Simulation summary

Q: What does r2SCAN meta-GGA give for full-Heusler TiFe2Sn (ε_biax = -2.4% in the (001) plane, all other strains zero)?
A: The lowest zone-centre optic mode frequency (negative when imaginary) is 247.6 cm⁻¹.

Q: What does r2SCAN meta-GGA give for Ba2YNbO6 in Fm-3m?
A: The lowest zone-centre optic mode frequency (negative when imaginary) is -77.65 cm⁻¹.

Q: What does PET-OMAD-S+D3(BJ) (machine-learned potential) give for β-Sn3N4 in P63/m?
A: The lowest zone-centre optic mode frequency (negative when imaginary) is -272.6 cm⁻¹.

Q: What does DFT (PBE) give for titanium(IV) oxide in No. 137?
A: The lowest zone-centre optic mode frequency (negative when imaginary) is -71.79 cm⁻¹.

Q: What does DFT (PBEsol) give for α-trisilicon tetranitride?
A: The lowest zone-centre optic mode frequency (negative when imaginary) is 190.9 cm⁻¹, the mean electronic dielectric constant ε_∞ is 4.330, the static refractive index n(0) averaged over directions is 2.081 and the birefringence Δn (n_e − n_o) is -0.014.
In experiments on it, the refractive index is 2.1 (α, single crystal). In experiments on Si3N4 (amorphous), the electronic permittivity is 3.8.

Task: estimate the r2SCAN meta-GGA result for ordered Hf0.5Zr0.5N in No. 123.
Answer: lowest zone-centre optic mode frequency (negative when imaginary) 175.9 cm⁻¹

Q: What does DFT (PBE) give for TiSi in Cmmm (+2.25% biaxial strain in the (001) plane, other dimensions held)?
A: The lowest zone-centre optic mode frequency (negative when imaginary) is 108.1 cm⁻¹.

Task: estimate the MACE-MPA-0 (machine-learned potential) result for YGaAlN3 in No. 8.
Answer: lowest zone-centre optic mode frequency (negative when imaginary) 123.7 cm⁻¹

Q: What does DFT (PBEsol) give for B32 LiZn?
A: The lowest zone-centre optic mode frequency (negative when imaginary) is 149.7 cm⁻¹.

Task: estimate the DFT (PBEsol) result for indium monoantimonide (+3% (001) biaxial strain) (remark: doubtful: differences from other cells or methods may come from unequal k-meshes, smearings or other settings).
Answer: lowest zone-centre optic mode frequency (negative when imaginary) 165.8 cm⁻¹

Q: What does PET-OMat-S (machine-learned potential) give for tantalum(III) nitride in No. 194 (lattice parameters set to HfN values)?
A: The lowest zone-centre optic mode frequency (negative when imaginary) is 76.95 cm⁻¹.

Task: estimate the rev-vdW-DF2 result for MoRu in P-6m2.
Answer: lowest zone-centre optic mode frequency (negative when imaginary) 133.6 cm⁻¹

Q: What does Tersoff (force field) give for ordered Ge0.25Si0.75 in No. 10 (ε_biax = +2.4% in the (001) plane, all other strains zero)?
A: The lowest zone-centre optic mode frequency (negative when imaginary) is 130.3 cm⁻¹.

Q: What does PET-OMat-S (machine-learned potential) give for TiMoN2 in P3m1?
A: The lowest zone-centre optic mode frequency (negative when imaginary) is 87.49 cm⁻¹.

Q: What does PET-MAD-S 1.6 (machine-learned potential) give for Hf2Si3Ge5 in I-4m2?
A: The lowest zone-centre optic mode frequency (negative when imaginary) is -27.14 cm⁻¹.

Q: What does DFT-LDA give for InGa2P3 in Cc?
A: The lowest zone-centre optic mode frequency (negative when imaginary) is 65.71 cm⁻¹.

Task: estimate the Tersoff (force field) result for Ge3Si in C2/m (+1.6% biaxial strain in the (100) plane, other dimensions held).
Answer: lowest zone-centre optic mode frequency (negative when imaginary) 161.5 cm⁻¹

Q: What does SevenNet-l3i5 (machine-learned potential) give for HfTi2NbSi8 in Amm2?
A: The lowest zone-centre optic mode frequency (negative when imaginary) is 117.5 cm⁻¹.

Q: What does DFT (PBE) give for SrGeN2 in No. 129?
A: The lowest zone-centre optic mode frequency (negative when imaginary) is 106.7 cm⁻¹.

Q: What does PET-MAD-S 1.6 (machine-learned potential) give for MgInTe2I in P2/m?
A: The lowest zone-centre optic mode frequency (negative when imaginary) is -42.65 cm⁻¹.

Q: What does Stillinger-Weber (force field) give for CdHgZn2Se4 in No. 156?
A: The lowest zone-centre optic mode frequency (negative when imaginary) is 41.20 cm⁻¹.

Task: estimate the DFT (PBE) result for ordered Ge0.5Si0.5O2 in No. 65 (uniaxially strained by +1.2% along [100]).
Answer: lowest zone-centre optic mode frequency (negative when imaginary) 188.1 cm⁻¹ and mean electronic dielectric constant ε_∞ 3.954

Q: What does PET-OMat-S (machine-learned potential) give for W6C5 in C2/m?
A: The lowest zone-centre optic mode frequency (negative when imaginary) is 96.19 cm⁻¹.

Task: estimate the PET-MAD-S 1.6 (machine-learned potential) result for ordered CdS0.75Te0.25 in No. 8.
Answer: lowest zone-centre optic mode frequency (negative when imaginary) 29.73 cm⁻¹